Simulation summary

[HSE06 ΔSCF on r2SCAN+rVV10 geometries] hydroxylated α-Al2O3(0001), with 15.3 bridging OH per nm², F atom (bonded to Nb; accepting an H bond from O; one of 5 alike) of intact adsorbed NbF5, coverage 0.73 per nm² (remark: not checked against measurements; a bond of the surface opens; less sure, as electrons probably drifted into a level that the hole pulls down): E_B(F 1s) − E_B(F 1s of gaseous NbF5, site bonded to Nb at 1.84 Å) = -3.23 eV
[RPBE ΔSCF on r2SCAN+rVV10 geometries] clean Ru(0001) surface, F atom (bonded to Mo, and to Ru of the surface; F-Mo 2.10 Å, F-surface Ru 2.19 Å; one of 2 alike) of intact adsorbed MoF6, coverage = 0.99/nm2 (remark: not checked against measurements; at best metastable, as a reacted form is lower): F 1s CLS vs. Mo-bonded F in gas-phase MoF6 (WF of the adsorbate-free surface added) = -4.77 eV
[PBEsol ΔSCF on r2SCAN+rVV10 geometries] amorphous HfO2 surface at a coverage of 6.7 OH per nm², F atom (bonded to Hf; accepting an H bond from O) of intact adsorbed HfF4, coverage = 0.84/nm2 (remark: not checked against measurements; one small patch, and a learned potential made the glass): F 1s binding energy minus that of F bonded to Hf in gaseous HfF4 = -3.30 eV
[PBEsol ΔSCF on r2SCAN+rVV10 geometries] α-cristobalite SiO2(101) with 4.9 Si-CH3 per nm², F atom (in ClF, which has no bond to the surface; bonded to Cl) of reacted ClF3 (split into ClF (with no bond to the surface), CH3F (with CH3 from the slab, with no bond to the surface) and F (on Si)), coverage 0.61 per nm² (remark: not checked against measurements; other products may be lower; less sure, as electrons probably drifted into a level that the hole pulls down): F 1s binding energy minus the mean 1s binding energy of the inequivalent F atoms bonded to Cl in gaseous ClF3 = -1.20 eV
[r2SCAN ΔSCF on r2SCAN+rVV10 geometries] bare Ir(111), F atom (bonded to Si; one of 2 alike) of intact adsorbed SiF2, coverage 0.98 per nm² (remark: not checked against measurements): F 1s CLS vs. Si-bonded F in gas-phase SiF2 (WF of the adsorbate-free surface added) = -2.66 eV, initial-state term of ΔE_B(F 1s) relative to F attached to Si in SiF2 gas, after adding the work function Φ of the adsorbate-free surface = -0.14 eV, final-state component ΔE_final of the F 1s shift from F bonded to Si in SiF2 gas, after addition of the work function of the surface without adsorbate = -2.52 eV
[PBEsol ΔSCF on r2SCAN+rVV10 geometries] clean Mo(110) surface, F atom (in F4W; bonded to W, and to Mo of the surface; one of 3 alike) of the adsorbed product of the step WF5* → WF4* + F* (earlier: WF6 dissociates at its bond to F), coverage = 0.89/nm2 (remark: not checked against measurements; the product may have lower forms): F 1s CLS vs. W-bonded F in gas-phase WF6 (WF of the adsorbate-free surface added) = -3.70 eV
[r2SCAN ΔSCF] diamond cubic Si in #227, fluorine interstitial (F_i), charge -1, atom: F with 10 Si at 2.31 to 2.77 Å, part of the defect (remark: such values missed their lab check, which had only other elements; one k-point can split like atoms by about 0.3 eV): F 1s binding energy minus that of interstitial fluorine in charge state +1 = -5.49 eV, initial-state term of ΔE_B(F 1s) (reference: interstitial F, defect charge +1) = -4.52 eV, final-state component of the F 1s CLS (vs. F_i with q = +1) = -0.97 eV
[PBEsol ΔSCF on r2SCAN+rVV10 geometries] NiAl(110) (clean surface), F atom (bonded to Mo; F-Mo 1.87 Å) of intact adsorbed MoF6, coverage = 1.08/nm2 (remark: not checked against measurements; partly dissociated, with a bond stretched by over 18%): F 1s CLS vs. Mo-bonded F in gas-phase MoF6 (WF of the adsorbate-free surface added) = -4.91 eV
[PBEsol ΔSCF on r2SCAN+rVV10 geometries] bare cubic TaN(100), distorted, F atom (bonded to Ta of the surface; F-surface Ta 1.88 Å) of reacted NF3 (split into N (on Ta) and 3 × F (on Ta)), coverage 0.65 per nm² (remark: not checked against measurements; the thin slab distorts; the surface is metastable, as it has a lower form; the slab is probably too thin, so it may be 0.4 eV off; other products may be lower): F 1s CLS vs. N-bonded F in gas-phase NF3 (WF of the adsorbate-free surface added) = -6.01 eV